Calculated properties

tetragonal BaIn2IrPd in P4/nmm, tetragonal by r2SCAN => L* (CIELAB colour) 81, CIELAB a* -1, CIELAB b* 6, C* 6
hexagonal NiPY in P63/mmc, hexagonal by r2SCAN => L* (CIELAB colour) 69, CIELAB a* 12, CIELAB b* 12, C* 17
orthorhombic Ir5La2P3 in Ibam, orthorhombic by r2SCAN => L* (CIELAB colour) 75, CIELAB a* -1, CIELAB b* 8, C* 8
tetragonal CoGe2IrMn2Ti2 in P-4m2, tetragonal by r2SCAN => L* (CIELAB colour) 80, CIELAB a* -1, CIELAB b* -2, C* 2
tetragonal B4HoRu4 in I41/acd, tetragonal by r2SCAN => L* (CIELAB colour) 80, CIELAB a* -1, CIELAB b* 3, C* 3
Yb2SnGe2 in P4/mbm by r2SCAN => L* (CIELAB colour) 80, CIELAB a* -4, CIELAB b* 4, C* 6
LaRuZn11 in C2/m by r2SCAN => L* (CIELAB colour) 81, CIELAB a* -1, CIELAB b* -1, C* 1
tetragonal Ag3Pd4 in I4/mmm, tetragonal by r2SCAN => L* (CIELAB colour) 83, CIELAB a* 0.00, CIELAB b* 5, C* 5